## monoclinic ordered Ga0.125Al0.875As (#12)
DFT-PBEsol results
DOS within ~0.4 eV of EF: 0.255 states/eV per atom

## orthorhombic FeSb2(010) slab (#58), 9.6-Å-thick slab
DFT-PBEsol results
remark: doubtful
surface energy per unit area: 1.3 J m⁻²

## tetragonal Al4Co3Ru(110) slab (#123), 10.1-Å-thick slab
DFT-PBEsol results
DOS within ~0.2 eV of EF: 0.745 states/eV per atom

## hexagonal InTe (#187), two-dimensional crystal, number of layers: 3
DFT (LDA) results
hole conductivity effective mass (directional harmonic mean): 0.892 m_e

## CdCl2-type NiCl2, two-dimensional crystal, number of layers: 3
r²SCAN0 results
valence band maximum below the vacuum level: 9.0 eV

## orthorhombic VTiGe4 (#22), neutral titanium monovacancy, pure-element reservoirs, 36-atom supercell
PET-OMat-S (machine-learned potential) results
E_form: 2.7 eV

## monoclinic Ni3Te2(001) slab (#11), 15.2-Å-thick slab
DFT (r2SCAN) results
work function φ: 4.7 eV

## monoclinic TaHfSe4 (#10)
PBE+D3(BJ) results
mean interlayer distance: 6.076 angstrom

## PbIBr, sheet
r²SCAN+rVV10 results
remark: doubtful: the cell and its end members may not have kept one structure
mixing energy relative to isostructural PbI2 and PbBr2 sheets: 2.497 meV atom⁻¹

## monoclinic ordered Sn0.2Si0.3Ge0.5 (#8), indium substitutional on tin (site 2 of 2), on 1 of 6 sublattice sites
DFT-PBE results
DOS within ~0.4 eV of EF: 0.107 states/eV per atom

## monoclinic BiSbSeTe2 (#11)
MACE-MPA-0+D3(BJ) (machine-learned potential) results
remark: without LO-TO splitting
highest optical phonon frequency at Γ: 174 cm-1

## rock salt GeTe(100) slab, 6.0-Å-thick slab
rVV10 results
remark: doubtful: it includes the strain energy of another functional's geometry
surface energy per unit area: 0.3 J m⁻²